- half-Heusler LuNiSb (F-43m), neutral Ni vacancy, 24-atom cell, from the pure elements: PBE E_form 0.78 eV
- Y3Sc4InN8 (Pmmm), neutral Y vacancy (site 2 of 3), 32-atom cell, from the pure elements: SevenNet-l3i5+D3(BJ) (machine-learned potential) E_form 8.37 eV
- PdPt7GeSi7 (Pm), neutral Pt vacancy (site 5 of 7), 32-site supercell, all Δμ = 0 relative to the elemental phases: r²SCAN (remark: doubtful: it includes the strain energy of another functional's geometry) E_form 1.64 eV
- Nb3TiC2N2 (P-6m2), neutral C vacancy, 32-site supercell, all Δμ = 0 relative to the elemental phases: PBE E_form 0.93 eV